First-principles data

tetragonal scandium zirconium nitride ScZrN2 in P4/mmm | optPBE-vdW | electronic density of states near the Fermi level (within about 0.2 eV) 0.232 states/eV per atom | mean Fermi speed 8.413 10⁵ m/s
rhombohedral niobium tungsten boride Nb2WB6 in R-3m | HISS+SOC | electronic density of states near the Fermi level (within about 0.2 eV) 0.314 states/eV per atom
Al3Ga in Pm-3m | SCAN | electronic density of states near the Fermi level (within about 0.2 eV) 0.394 states/eV per atom | mean Fermi speed 12.61 10⁵ m/s
tetragonal intermetallic VPd7 in I4/mmm, uniaxial [110] strain of +2% | HISS | electronic density of states near the Fermi level (within about 0.2 eV) 0.392 states/eV per atom | strain energy Es 3.493 meV atom⁻¹ | axial stress under uniaxial loading (tensile positive) 3.402 GPa
orthorhombic cobalt silicide CoSi in Pnma, +2.4% isotropic strain within the (001) plane | HSE06 | electronic density of states near the Fermi level (within about 0.2 eV) 0.246 states/eV per atom | strain energy Es 15.43 meV atom⁻¹ | mean biaxial stress (tension positive) 8.913 GPa
tetragonal intermetallic MoNi in P4/mmm | HISS | electronic density of states near the Fermi level (within about 0.2 eV) 0.625 states/eV per atom | mean Fermi speed 5.601 10⁵ m/s | Voigt–Reuss–Hill shear modulus 116.2 GPa | VRH-averaged elastic modulus E 306.1 GPa | C11 540.2 GPa | C12 109.5 GPa
rhombohedral francium platinum fluoride FrPtF6 in R-3m, -1% isotropic strain within the (0001) plane | HSE06 (remark: doubtful: the cell isn't fully relaxed) | electronic density of states near the Fermi level (within about 0.2 eV) 0.642 states/eV per atom | strain energy Es 0.252 meV atom⁻¹ | mean biaxial stress (tension positive) -0.010 GPa
YNiNS in R-3m | HSE06+D3(BJ) | electronic density of states near the Fermi level (within about 0.2 eV) 0.232 states/eV per atom
WNi3Ga2 in P4/mmm | r2SCAN-L | electronic density of states near the Fermi level (within about 0.2 eV) 0.631 states/eV per atom
TiTe2S in P21/m | mBEEF | electronic density of states near the Fermi level (within about 0.2 eV) 0.247 states/eV per atom
orthorhombic intermetallic HfNbMo in Imma | OFR2 | electronic density of states near the Fermi level (within about 0.2 eV) 1.032 states/eV per atom
NbRu2Al in Fm-3m, -0.8% uniaxial strain along [001] | WC | electronic density of states near the Fermi level (within about 0.2 eV) 0.079 states/eV per atom